## Ge3C (R3m), neutral C vacancy, 28-atom cell, Ge-rich
DFT (PBE) results
formation energy: -0.78 eV

## tin silicide SnSi3 (P3m1, No. 156), Va_Sn[0] center, supercell of 36 atoms, under silicon-rich conditions
DFT (PBE) results
remark: doubtful: it includes the strain energy of another functional's geometry
formation energy: 2.33 eV

## yttrium scandium indium nitride Y2Sc2InN5 (C2/m, No. 12), Y_Sc[0] center, 30-atom simulation cell, with respect to the elemental phases
r2SCAN meta-GGA results
formation energy: 0.48 eV

## Bi1 Mg2 O12 Sb3 (Cmm2, No. 35), Va_O[0] center (site 2 of 6), 36-atom simulation cell, with respect to the elemental phases
PBEsol+D3(BJ) results
remark: doubtful: it includes the strain energy of another functional's geometry
formation energy: 3.80 eV

## intermetallic YPtGa3 (I-4m2, No. 119), O_i[0] center, 25-atom simulation cell, with respect to the elemental phases
DFT (PBEsol) results
formation energy: -2.38 eV

## tin ditelluride (I4_1/amd, No. 141), Cu_i[0] center, supercell of 24 atoms, under tin-rich conditions
r2SCAN meta-GGA results
formation energy: -0.22 eV

## indium aluminum oxide InAlO3 (P6_3/mmc, No. 194), Va_O[0] center (4-fold site), 30-atom simulation cell, with respect to the elemental phases
DFT-LDA results
remark: doubtful: it includes the strain energy of another functional's geometry
formation energy: 5.29 eV

## intermetallic Ta3WMo2 (Amm2, No. 38), Ta_Mo[0] center (14-fold site), 36-atom simulation cell, with respect to the elemental phases
PET-MAD-S 1.6 (machine-learned potential) results
formation energy: -0.14 eV

## Mo2GaC MAX phase, Va_Mo[0] center, 32-atom simulation cell, with respect to the elemental phases
SevenNet-l3i5 (machine-learned potential) results
formation energy: 1.24 eV

## InAl4P3As2 (R3m), neutral As-on-P antisite (next to 4 Al), 40-atom cell, from the pure elements
DFT (PBE) results
remark: doubtful
formation energy: 0.23 eV

## C1 Si3 (P3m1, No. 156), Va_Si[0] center (site 8 of 9), supercell of 36 atoms, under carbon-rich conditions
DFT-LDA results
remark: doubtful: it includes the strain energy of another functional's geometry
formation energy: 0.20 eV

## BaZrO3 (I4/mcm), neutral Ba vacancy, 30-atom cell, from the pure elements
MACE-MPA-0 (machine-learned potential) results
formation energy: 7.96 eV